Simulation summary

the gas-phase dissociative ionization e⁻ + EtCOMe → CH3CO⁺ + C2H5 + 2 e⁻, parent molecule: 2-butanone; CCSD(T)//ωB97X-D3(BJ); thermochemical threshold energy at 0 K 10.47 eV
F⁺ fragment ion production via e⁻ + IrH2F → IrH2 + F⁺ + 2e⁻ in the gas phase; r²SCAN-D4//ωB97X-D3(BJ) (remark: not checked against measurements); thermochemical threshold energy at 0 K 21.70 eV